When PdSnSb (space group F-43m, #216) is calculated with r2SCAN meta-GGA, the reflectance (450 nm) is 60 %, the reflectance (550 nm) is 67 %, the reflectance (633 nm) is 66 % and the reflectance (650 nm) is 64 %.
When BaBiSbO6 (space group P-31c) is calculated with r2SCAN meta-GGA, the mean Bader basin volume (Ba) is 26.4 Å³, the mean Bader basin volume (Bi) is 12.9 Å³, the mean Bader basin volume (Sb) is 9.2 Å³ and the mean Bader basin volume (O) is 16.8 Å³.